[DFT (PBEsol)] Pb4HfZrSn2O12 (Amm2), -1% biaxial strain in the (100) plane: maximum first-shell bond length around oxygen = 2.170 angstrom, perpendicular strain ε_⊥ along the (100) normal = 0.644 %